HSE06@PBE gives InGaAl2N4 in P-42m ([110]–[001] shear strain: +4.5%) a calculated smallest direct gap of 3.055 eV.
HSE06@PBE gives GeSi2N4 in P21/m (-1% uniaxial strain along [010]) a calculated band gap of 5.32 eV.
PET-MAD-S 1.6 (machine-learned potential) predicts that W2MoGe3Si3 in I4mm (-2% biaxial strain in the (001) plane) has an energy relative to the unstrained cell of 15.10 meV/atom and a mean in-plane stress, positive in tension of -8.774 GPa.
MACE-MPA-0 (machine-learned potential) gives TiMoAl4 in P2/c a bulk modulus of 149 GPa.
PET-MAD-S 1.6 (machine-learned potential) predicts that SnGeSb4Te8 in Cm (-2% axial strain in the [001] direction) has a volume of 33.6 Å³/atom.
r²SCAN+D4 gives demicheleite-(I) (BiSI) in Pnma (+3% uniaxial strain along [010]) an energy relative to the unstrained cell of 3.972 meV/atom and a uniaxial stress, positive in tension of 1.326 GPa.
PBE+SOC gives Cu2InGaS4 in I-4 a calculated smallest direct gap of 0.292 eV.
DFT-PBE gives TaTi3Si4 in Pmmm (+0.5% biaxial strain in the (100) plane) a density of states within about 0.2 eV of the Fermi level of 0.620 states/eV per atom, an energy relative to the unstrained cell of 0.428 meV/atom and a mean in-plane stress, positive in tension of 1.029 GPa.
DFT-PBEsol gives TiPt3Al6 in Amm2 (under 5 GPa pressure) a density of states within about 0.2 eV of the Fermi level of 0.520 states/eV per atom, a spin polarisation near the Fermi level of 5.73 % and a largest spin moment on one atom of 0.438 μB.
In the lab, K (Im-3m) shows a bulk modulus of 3.1 GPa (293 K). DFT-PBE predicts that body-centered cubic K has a bulk modulus of 4 GPa.
DFT-PBEsol gives BaNi2GeAs in Cm a density of states within about 0.4 eV of the Fermi level of 0.603 states/eV per atom and an energy relative to the C2/m order with 44% unlike pairs of -3.680 meV/atom.
DFT (r2SCAN) predicts that Li2PdO2 in C2 (remark: doubtful: it includes the strain energy of another functional's geometry) has an energy relative to the Immm order of 113.4 meV/atom.
BLYP gives CoCu3 in Cmmm (+1% axial strain in the [100] direction) a density of states within about 0.2 eV of the Fermi level of 0.669 states/eV per atom, a mean Fermi velocity of 3.495 10⁵ m/s, a spin polarisation near the Fermi level of -50.61 % and a largest spin moment on one atom of 1.330 μB.
HSE06@PBE gives CsSrBr3 in P1 (under 4 GPa pressure) a calculated band gap of 5.63 eV.
EAM (force field) predicts that Au7Cu in C2/m has a bulk modulus of 179 GPa.
DFT-PBEsol predicts that HfNbTi2O8 in Cm (+0.75% equibiaxial strain in (001)) has a lattice constant a of 12.71 Å, a lattice constant b of 3.897 Å, a lattice constant c of 6.639 Å, a density of 5.238 g/cm³, a mean distance to the nearest neighbour of 1.908 Å and a shortest distance from O to its first shell of neighbours of 1.792 Å.